According to BEEF-vdW on rev-vdW-DF2 geometries, an ordered monolayer of the carboxylic acid C8H8O2 (R-COOH → RCOO* + ½ H2, R = benzyl) on clean Pt(111) single-crystal surface (surface density 4.28 molecules per nm², 2 in each cell) (remark: not checked against measurements) has a reaction energy per molecule (from the uncoated surface and the gas, negative if favourable) of 0.03 eV and a work function of the uncoated surface of 5.92 eV.
At the rev-vdW-DF2 level, an ordered monolayer of the alkyne C12H5F17 (R-C≡CH → RCC* + ½ H2, R = 1H,1H,2H,2H-perfluorodecyl) on clean Ni(111) single-crystal surface (surface density 2.4 molecules per nm², 1 in each cell) (remark: not checked against measurements) shows a reaction energy per molecule (from the uncoated surface and the gas, negative if favourable) of -2.55 eV, a reaction energy per area (from the uncoated surface and the gas, negative if favourable) of -6.1 eV/nm² and a work function of the uncoated surface of 5.37 eV.
According to rev-vdW-DF2, an ordered monolayer of the phosphonic acid C10H6F17O3P (R-PO(OH)2 → RPO3* + H2, R = 1H,1H,2H,2H-perfluorodecyl) on clean Al(111) single-crystal surface (surface density 2.42 molecules per nm², 1 in each cell) (remark: not checked against measurements; a thicker slab binds a little more weakly) has a reaction energy per molecule (from the uncoated surface and the gas, negative if favourable) of -3.88 eV and a reaction energy per area (from the uncoated surface and the gas, negative if favourable) of -9.4 eV/nm².
According to optB88-vdW on rev-vdW-DF2 geometries, an ordered monolayer of the phosphonic acid C6H2F5O3P (R-PO(OH)2 → RPO3H* + ½ H2, R = pentafluorophenyl) on clean Ru(0001) single-crystal surface (surface density 3.17 molecules per nm², 2 in each cell) (remark: not checked against measurements) has a reaction energy per molecule (from the uncoated surface and the gas, negative if favourable) of -2.73 eV.